DFT results

With PBE0-D3(BJ) on r2SCAN+rVV10 geometries, we obtain for the reaction Zr-O + H2 → Zr-H + H-O of one molecule with one Zr-O bond in a-Zr2Al2O7 (at one 2.16 Å bond picked as typical, with the attacked Zr bonded to 6 O, and the leaving O to 1 Al and 2 Zr at angles of 117° and 125° to the bond) (remark: barely checked against measurements; a learned potential made the glass; other bonds change too; probably about 0.2 eV too low, to judge by coupled cluster on molecules; the search is unsure in glasses with a metal; the attacked bond doesn't fully break) a transition-state energy (relative to the free gas and the empty glass) of 2.24 eV and an activation barrier (from the molecule's lowest state beside the bond) of 1.54 eV.
With PBE0-D3(BJ) on r2SCAN+rVV10 geometries, we obtain for the reaction Si-O + H2 → Si-H + H-O of one molecule with one Si-O bond in a-Si4O5N2 (mean over 3 typical bonds) (remark: barely checked against measurements; a learned potential made the glass; probably about 0.2 eV too low, to judge by coupled cluster on molecules; at some sites the attacked bond doesn't fully break) a transition-state energy (relative to the free gas and the empty glass) of 2.57 eV and an activation barrier (from the molecule's lowest state beside the bond) of 2.62 eV.